GdGa2 (P6/mmm) | r²SCAN | shear modulus: 63.2 GPa | Young's modulus: 150 GPa
rhombohedral As₂MgPb₂ (R-3m, No. 166) | r²SCAN+rVV10 | energy of formation: -0.28 eV per atom
orthorhombic Ca₃Pd (Pnma, No. 62) | r²SCAN | density: 2.99 g/cm³ | energy above competing phases: 0 meV/atom | cohesive energy: 3.01 eV/atom | states at Fermi level: 0.59 per eV per atom
orthorhombic Hg₂Se₄Sn (Pmn2₁, No. 31) | r²SCAN | density: 6.69 g/cm³ | energy above competing phases: 11 meV/atom | cohesive energy: 2.36 eV/atom [lab value: Hg2Se4Sn (thiogallate (defect chalcopyrite), I-4): density = 7.03 g/cm³]
rhombohedral AlGaO₃ (R3c, No. 161) | PBE | volume: 9.4 Å³ per atom
tetragonal O₄Tl₃V (P4₁, No. 76) | r²SCAN | volume: 19.6 Å³ per atom
rhombohedral ordered Na₀.₅Li₀.₅LuTe₂ (R-3m, No. 166) | r²SCAN+rVV10 | density: 6.44 g/cm³ | energy above competing phases: 4 meV/atom | cohesive energy: 4.21 eV/atom
orthorhombic Fe₄Ge₂Hf (Pnnm, No. 58) | r²SCAN | volume: 14.1 Å³ per atom